Simulation summary

## monoclinic Ni2GeSi in P21
DFT (PBE) results
average distance from Ni to its 13 nearest neighbors: 2.656 angstrom